DFT (PBEsol) predicts that trigonal AlGaPAs (P3m1, No. 156) (3 + 3 superlattice) (remark: doubtful) has a static dielectric constant ε_0 of 12.4.
DFT (PBE) predicts that trigonal ordered Al0.5Ga0.5N (P3m1, No. 156) (4 + 4 superlattice) has an average volume per atom of 11.2 Å³/atom.
rev-vdW-DF2 gives monoclinic Mn2S2TeSe (Pm, No. 6) (1 + 1 superlattice) an average volume per atom of 19.9 Å³/atom.
r²SCAN+D3(BJ) gives a 2D slab of GaSe (two layers, turned 180°, Se over a hollow) a calculated E_g (direct) of 1.931 eV.